First-principles data

binary-encounter-Bethe (BEB) theory on Hartree-Fock orbitals with an ωB97M-V threshold predicts that gaseous Mg(EtCp)(OH) (name: (ethylcyclopentadienyl)(hydroxo)magnesium) (remark: this method missed its lab check) has a total electron ionization (EI) cross-section maximum of 19.8 Å².